With r²SCAN+D3(BJ), we obtain for a GaAl$_3$P$_2$Sb$_2$(010) slab (Cm) (8.2 Å thick film) a CBM depth below vacuum of 4.12 eV.
Calculations on the $\mathrm{Cd_{Si}}$ defect (site 2 of 2) in silica (SiO$_2$) (Ibam) (doped with 16.7% cadmium) with PBEsol yield a net magnetic moment of the simulation cell (spin only) of 2 μ_B and a maximum local spin moment of 0.328 μ_B.
With r2SCAN, we obtain for Fe$_2$ZrSi$_2$ (I4/mmm) a calculated bandgap energy of 0.00 eV.
Calculations on the (010) surface of Ni6GaAl5 (Cmmm) (18.3 Å film) with PBEsol yield an E$_{surf}$ of 1.79 J/m2.
With PBEsol, we obtain for a Pt$_8$Ge(100) slab (I4/mmm) (12.4 Å thick film) an E$_{surf}$ of 1.88 J/m2.
Calculations on an Y$_6$PtZn$_5$(010) slab (Cmmm) (14.9 Å thick film) with r²SCAN+SOC (remark: doubtful: it includes the strain energy of another functional's geometry) yield an E$_{surf}$ of 1.17 J/m2.
Calculations on the $\mathrm{B_{C}}$ defect (site 2 of 2) in Ti$_4$C$_3$O (Cmmm) (substitution level 1/12) with OFR2 (remark: doubtful: it includes the strain energy of another functional's geometry) yield a substitutional energy of 0.95 eV.
Calculations on Ba$_5$SrLu$_4$O$_{10}$Te$_2$ (I4mm) with HSE06 yield an E$_f$ of -3.04 eV per atom.